Calculated properties

crystal, system, method, remark, result
atomic I adsorbed on Al-terminated γ-TiAl(110) precovered with 17.5 Al per nm², 1.37 nm² cell, r²SCAN+rVV10//rev-vdW-DF2, the same calculation in rev-vdW-DF2 missed its lab check on clean surfaces; the slab's lower magnetic state isn't used, Ead (negative = bound) -3.06 eV; coverage-induced change in adsorption energy from the clean surface (positive if weaker) -0.46 eV
NH3 adsorbed on the (010) surface of ScSi with mixed Sc/Si termination (lattice parameters c < a < b), -, r²SCAN+rVV10//rev-vdW-DF2, the same calculation in rev-vdW-DF2 missed its lab check, Ead (negative = bound) -1.09 eV